DFT results

According to r2SCAN meta-GGA, Os on Si's site in beta-Si3N4 (P63/m) (net spin 2 μB at charge +2 and 1 μB at charge +1) (remark: the spin is unsure; one charge would lose its carrier to a band; from an extrapolated curve; such values missed their lab check) has an E<sub>rel</sub> (q = +2, from the q = +1 geometry) of 0.45 eV and a Huang-Rhys parameter for charge state +2, from the relaxed geometry of charge state +1 of 5.6. At the HSE06 hybrid DFT level, the N<sub>O</sub> defect in baddeleyite-type HfO<sub>2</sub> (O site type: 3 × Hf at mean 2.08 Å, spin polarization 1 μB at q = 0 and 0 μB at q = -1, metastable minimum used for q = -1) (remark: one charge is never the lowest (negative U); such values missed their lab check) shows an E<sub>rel</sub> (q = 0, from the q = -1 geometry) of 1.16 eV, a Huang-Rhys parameter for charge state 0, from the relaxed geometry of charge state -1 of 33, an effective mode energy in charge state 0, one-dimensional 0/-1 configuration coordinate of 30 meV, an E<sub>rel</sub> (q = -1, from the q = 0 geometry) of 1.18 eV, a Huang-Rhys parameter for charge state -1, from the relaxed geometry of charge state 0 of 32 and an effective mode energy in charge state -1, one-dimensional 0/-1 configuration coordinate of 32 meV. At the DD-r2SCAN level, the Ir<sub>i</sub> defect in alpha-quartz SiO<sub>2</sub> (No. 154) (total magnetization (μB): 2 for q = +1, 1 for q = 0, metastable minimum for q = +1) (remark: such values missed their lab check) shows an E<sub>rel</sub> (q = +1, from the q = 0 geometry) of 2.14 eV, a Huang-Rhys parameter for charge state +1, from the relaxed geometry of charge state 0 of 89, an effective mode energy in charge state +1, one-dimensional +1/0 configuration coordinate of 21 meV, an E<sub>rel</sub> (q = 0, from the q = +1 geometry) of 1.93 eV, a Huang-Rhys parameter for charge state 0, from the relaxed geometry of charge state +1 of 74 and an effective mode energy in charge state 0, one-dimensional +1/0 configuration coordinate of 22 meV. At the HSE06 hybrid DFT level, the Ni<sub>Si</sub> defect in beta-SiC (total magnetic moment 0 μB for q = +2 and 1 μB for q = +1) (remark: such values missed their lab check) shows an E<sub>rel</sub> (q = +2, from the q = +1 geometry) of 0.24 eV, a Huang-Rhys parameter for charge state +2, from the relaxed geometry of charge state +1 of 3.9, an effective mode energy in charge state +2, one-dimensional +2/+1 configuration coordinate of 51 meV, an E<sub>rel</sub> (q = +1, from the q = +2 geometry) of 0.26 eV, a Huang-Rhys parameter for charge state +1, from the relaxed geometry of charge state +2 of 4.0 and an effective mode energy in charge state +1, one-dimensional +2/+1 configuration coordinate of 54 meV.